Task: estimate the DFT-LDA result for Ga1 N1 Y3 [Pm-3m].
Answer: DOS within ~0.4 eV of EF 0.366 states/eV per atom

Task: estimate the GGA-PBEsol result for Hf2 Se3 Te3 Ti2 [Pm] (1/1 superlattice).
Answer: crystallographic density Dx 7.798 g/cm³, average nearest-neighbor distance 2.637 angstrom, a-axis length 6.620 angstrom, unit cell dimension b 3.680 angstrom, unit-cell edge length c 9.755 angstrom and lattice angle β of the conventional cell 106.1 °

Task: estimate the rev-vdW-DF2 result for Au1 O1 [C2/m].
Answer: atomic volume 15.5 Å3/atom

Q: What does GGA-PBEsol give for Fe1 Mn3 Nb2 Ta2 [Pmm2] (4/4 superlattice)?
A: The ΔHf is -0.19 eV atom⁻¹.

Task: estimate the r²SCAN result for CsZnP [P63/mmc].
Answer: me* 0.37 m_e

Task: estimate the MS1 result for Au1 Cu2 Fe2 Ni1 Pt2 [P-4m2] (2/2 superlattice).
Answer: atomic volume 13.0 Å3/atom

Q: What does HSE give for CsKV2N4 [F-43m]?
A: The a-axis length is 8.225 angstrom, the crystallographic density Dx is 3.939 g/cm³, the average nearest-neighbor distance is 2.187 angstrom and the mean V–neighbor distance (4 nearest neighbors) is 1.781 angstrom.

Q: What does PET-MAD-S 1.6 (machine-learned potential) give for Al1 Mo1 Nb1 W1 [P4/mmm] (1/1 superlattice)?
A: The elastic constant C44 is 117.0 GPa, the polycrystalline Poisson's ratio ν (Hill average) is 0.323, the isotropic aggregate VP is 5.364 km s⁻¹, the polycrystalline transverse sound velocity is 2.742 km s⁻¹ and the Debye temperature from elastic constants is 363.9 K.

Task: estimate the HSE result for Sc4CuAuZnAl [P3m1] (3 + 3 superlattice).
Answer: ΔHf -0.50 eV atom⁻¹

Task: estimate the mBJ result for K6OS2 [P-3m1].
Answer: median ħω of optical transitions 8.363 eV

Task: estimate the r²SCAN result for Ti4GeB2P [P-6m2].
Answer: ΔHf -0.75 eV atom⁻¹

Task: estimate the HSE12s result for AlB2-type YB2 [P6/mmm].
Answer: elastic constant C33 376.9 GPa, elastic constant C44 177.1 GPa, polycrystalline Poisson's ratio ν (Hill average) 0.131, isotropic aggregate VP 8.856 km s⁻¹, polycrystalline transverse sound velocity 5.771 km s⁻¹ and Debye temperature from elastic constants 822.6 K

Task: estimate the r²SCAN result for CoSi2 [I4/mcm].
Answer: DOS within ~0.4 eV of EF 0.337 states/eV per atom

Task: estimate the rigid-ion Morse (force field) result for ZrTiO4 [Pmmm] (1 + 1 superlattice).
Answer: atomic volume 11.8 Å3/atom

Q: What does GGA-PBEsol give for Ge2 Nb2 Ta1 [P4/mbm]?
A: The DOS within ~0.4 eV of EF is 0.553 states/eV per atom.

Q: What does RPA@r2SCAN give for 2H-AgGaO2?
A: The ΔHf is -1.44 eV atom⁻¹.

Q: What does r²SCAN give for NbWFe2Co8 [P-4m2] (1 + 1 superlattice)?
A: The computed bandgap is 0.00 eV.

Task: estimate the SCAN+rVV10 result for Br1 Cl1 K2 [P4/mmm] (1/1 superlattice).
Answer: computed bandgap 5.34 eV

Task: estimate the r²SCAN result for Ba1 Cu1 Si2 [Cmcm].
Answer: ΔHf -0.28 eV atom⁻¹

Q: What does OFR2 give for Mo1 Se2 Te2 Ti1 [P3m1] (remark: doubtful: it includes the strain energy of another functional's geometry)?
A: The ΔHf is -0.70 eV atom⁻¹.

Task: estimate the MACE-MPA-0 (machine-learned potential) result for Ge1 S4 Sn1 [P2221] (2/2 superlattice).
Answer: VRH shear modulus G 11.74 GPa, VRH-averaged elastic modulus E 28.90 GPa, polycrystalline Poisson's ratio ν (Hill average) 0.231, isotropic aggregate VP 3.219 km s⁻¹, polycrystalline transverse sound velocity 1.903 km s⁻¹ and Debye temperature from elastic constants 208.5 K

Q: What does r²SCAN give for Rh2SnSiS2 [P21] (2 + 2 superlattice)?
A: The computed bandgap is 0.00 eV.

Task: estimate the r2SCAN+D3(BJ) result for S4 V1 W1 [Cmm2].
Answer: ΔHf -1.01 eV atom⁻¹

Task: estimate the PET-MAD-S 1.6 (machine-learned potential) result for Hf2Cu2SnSiP2 [P-4m2].
Answer: ΔHf -0.56 eV atom⁻¹